Computed values

Calculations on Li2CdSiSe4 (I-4) with HSE yield a minimum optical phonon frequency ω_min at the Γ point (imaginary modes negative) of 60.84 cm⁻¹.
Calculations on Cu2CdGeSeS3 (P1) with r²SCAN yield a mean S–neighbor distance (4 nearest neighbors) of 2.350 angstrom.